First-principles data

Ir2Rh (0001) (P-3m1, trigonal), 6.6-Å-thick slab | vdW-DF | surface energy 2.5 J/m²
La5AgIn4 (110) (P4/mmm, tetragonal), 10.4-Å-thick slab | r2SCAN | mean distance to the nearest neighbour 3.294 Å | distance between the film's outermost nuclei 8.408 Å | shortest distance between two atoms 3.116 Å
MgCd3S3Se (P1), Bi substituting for Cd (next to 3 S and 1 Se), 1 in 12 | PBEsol | substitution energy 2.1 eV
TiCu2 (100) (Cmcm, orthorhombic), 7.9-Å-thick slab | r2SCAN | mean distance to the nearest neighbour 2.557 Å | distance between the film's outermost nuclei 6.736 Å | shortest distance between two atoms 2.537 Å
HfZrNi3 (Cmc21) | r2SCAN | volume 15 Å³ per atom
Au2In (101) (I4/mcm, tetragonal), 11.4-Å-thick slab | PET-OMat-S (machine-learned potential) | surface energy 0.6 J/m²
DyPtGa (Pnma, orthorhombic) | r2SCAN | density of states within about 0.4 eV of the Fermi level 0.849 states/eV per atom | spin polarisation near the Fermi level -42.79 % | largest spin moment on one atom 4.719 μB
Sc3Pd2 (R-3, rhombohedral) | PBEsol | density of states within about 0.4 eV of the Fermi level 1.098 states/eV per atom
LuMnRuSi2 (I-4m2, tetragonal) | PBEsol+DMFT | largest lasting moment of a d shell in the paramagnet 2.547 μB | largest instantaneous moment of a d shell 2.937 μB
CsHg2InSe4 (I222) | r2SCAN | mean electron effective mass 0.30 electron masses
Nb2Ru6B (Fm-3m), Ti substituting for Nb, 1 in 8 | r2SCAN | substitution energy -0.1 eV
Hf2CN (001) (I41/amd, tetragonal), 9.1-Å-thick slab | rMS-RPBEl (remark: doubtful: it includes the strain energy of another functional's geometry) | surface energy 1.5 J/m²
HfTe (P4/nmm) | HSE06+D3(BJ) (remark: doubtful: it relaxed to a cell whose proportions differ from the given one's by over 8%) | density of states within about 0.4 eV of the Fermi level 0.323 states/eV per atom
LaIr2Al2 (100) (P4/nmm, tetragonal), 10.7-Å-thick slab | HSE06 | work function 3.9 eV
Mg3Ir2PtIn3 (P-62m, hexagonal), neutral platinum-on-iridium antisite defect, supercell size: 27 atoms | OFR2 | density of states within about 0.4 eV of the Fermi level 0.421 states/eV per atom
LiSeAsS (010) (Cm, monoclinic), 7.9-Å-thick slab | r2SCAN | surface energy 0.2 J/m²